Simulation summary

* amorphous Ga2O3, O atom (bonded to 3 Ga; 3.45 Å from the defect) at an O vacancy holding two H (charge +2; as one H on metal and a hydroxyl; the missing O was bonded to 3 Ga; nearest metals Ga at 1.9 Å, Ga at 2.3 Å, Ga at 2.5 Å, Ga at 2.7 Å and Ga at 2.9 Å): LAK on r2SCAN geometries (remark: such values missed their lab check; a learned potential made the glass) ¹⁷O quadrupole coupling constant (C_Q) 5.02 MHz